Calculated properties

r2SCAN shifted to the HSE06 gap predicts that ordered PbZr0.75Ti0.25O3 (#1) has a RI (long-wavelength limit) of 2.34, an electronic contribution to the dielectric constant of 5.46, an index of refraction n for 589 nm light of 2.42, a long-wavelength birefringence of 0.049, a birefringence at 589 nm of 0.059 and an Abbe number of 22.